{"formula": "gaseous Fe(C2Me2)(CO)3", "case": "name: (2-butyne)tricarbonyliron", "xc": "ωB97M-V//ωB97X-D3(BJ)", "remark": "not checked against measurements; far from the other functionals; a ground state's spin is unsure", "adiabatic ionisation energy [eV]": 6.65}
{"formula": "amorphous Al₂O₃ with 7.2×10¹⁴ OH/cm²", "case": "reaction O-H* + SiH3Cl → O-SiH3* + HCl, 1.11 nm² cell, gas at 10 Pa", "xc": "transition-state theory on optB88-vdW//r2SCAN+rVV10", "remark": "r2SCAN+rVV10 missed its lab check on sticking probabilities; a higher saddle may lie on the way; includes a surface proton's move; one patch of a glass that a learned potential made; other bonds change too; the saddle may be that of another motion; the slab has a lower form", "Arrhenius E_a of the reaction from the adsorbed state at 250 °C [eV]": 0.71, "lg(k/s⁻¹) for the reaction starting from the adsorbed state, 250 °C": 5.7}
{"formula": "InGaZnO4", "sg": "P2/m", "case": "Li on Zn's site next to a vacancy of In, with its cations ordered, on the In site with 6 O neighbours at a mean 2.19 Å, net spin 2 μB at charge 0 and 1 μB at charge -1", "xc": "HSE06", "remark": "the same atoms are lower as another defect; from an extrapolated curve; such barriers missed their lab check, and real ones can be far lower", "ΔE_b for e⁻ capture (Marcus), initial charge state 0 [eV]": 0.17, "classical barrier for hole capture at charge state -1 (configuration-coordinate diagram) [eV]": 0.00, "Marcus-theory energy barrier to hole capture, initial charge -1 [eV]": 0.00}
{"formula": "HfO2", "sg": "Pca21", "case": "Sn on Hf's site", "xc": "r²SCAN", "remark": "this charge state isn't settled", "Q_Bader(Sn), q = +2 [e]": 2.57}